rock-salt ScN in Fm-3m, Lu substituting for Sc, 1 in 16 by HSE => calculated max. energy gap near E$_F$ 0.891 eV, calculated energy of the lowest unoccupied state relative to the highest occupied state 0.891 eV; vs observed: undoped ScN (Fm-3m): band gap = 0.9 eV
tetragonal AgAlSnSe$_4$ in I-4, no. 82 by DD-r²SCANH => calculated max. energy gap near E$_F$ 2.470 eV, calculated energy of the lowest unoccupied state relative to the highest occupied state 2.470 eV; vs observed: AgAlSnSe4 (tetragonal): band gap = 1.85 eV
orthorhombic Fe$_{11}$Si(010) surface in Cmmm, no. 65, thickness t = 17.7 Å by r²SCAN => calculated band gap 0.00 eV
orthorhombic MoBiO$_4$ in Pnc2, no. 30 by GGA-PBEsol => ΔE$_f$ -1.65 eV/atom